First-principles data

[PET-OMat-S (machine-learned potential)] Nb3MoAl2C2 [P3m1, #156] (remark: without LO-TO splitting): top zone-centre optical mode = 632 cm⁻¹
[hybrid DFT (HSE06)] Mo2Ru3Ni [P3m1, #156]: calculated energy band gap = 0.00 eV
[rVV10] InAl3P3Sb [R3m], Si substituting for Al (next to 4 P), 1 in 12: substitution energy = 1.90 eV
[DFT (r2SCAN)] ordered Hf0.5Ti0.5C, (100) film, ~10 Å slab cut parallel to {110} of the cubic parent structure, with Cr occupying the outermost Ti sites: calculated energy band gap = 0.00 eV
[r2SCAN+rVV10] FeSi-type PdAl (remark: doubtful): density of states within about 0.4 eV of the Fermi energy = 0.212 states/eV per atom
[r2SCAN+rVV10] CdZn5SeTe5 [P3m1, #156], I(Se), 1 out of 4 (remark: doubtful: the moment doesn't fit the electron count, so bands are partly filled on this k-mesh): net μ_spin per cell = 0.778 Bohr magnetons, max. atomic spin moment ms = 0.042 Bohr magnetons
[PBEsol+DMFT] LiVSe2 [R3m, #160], Sn(V), 1 out of 7: largest paramagnetic-state d-shell local moment at long times = 1.680 Bohr magnetons, maximum equal-time d-shell moment = 2.379 Bohr magnetons
[TM] La8SnBi3Te4 [R-3m, #166], V(La) (q = 0) (next to 3 Bi and 3 Te), 32 atoms per supercell: density of states within about 0.4 eV of the Fermi energy = 0.313 states/eV per atom